First-principles data

MACE-MPA-0 (machine-learned potential) run on (010)-oriented orthorhombic PtRhO4 surface (Cmmm), 6.5-Å-thick slab finished: E_surf = 0.7 J m-2